{"formula": "germanium", "sg": "Fd-3m", "case": "strained along the (111) plane normal, no lateral cell relaxation", "xc": "r²SCAN", "d(Ge–Ge) (most elongated Ge–Ge bond, tensile strain ε = 0%) [angstrom]": 2.460, "d(Ge–Ge) (most elongated Ge–Ge bond, tensile strain ε = 1.2%) [angstrom]": 2.481, "d(Ge–Ge) (most elongated Ge–Ge bond, tensile strain ε = 3%) [angstrom]": 2.513, "d(Ge–Ge) (most elongated Ge–Ge bond, tensile strain ε = 6%) [angstrom]": 2.572, "d(Ge–Ge) (most elongated Ge–Ge bond, tensile strain ε = 9%) [angstrom]": 2.636, "d(Ge–Ge) (most elongated Ge–Ge bond, tensile strain ε = 12%) [angstrom]": 2.708}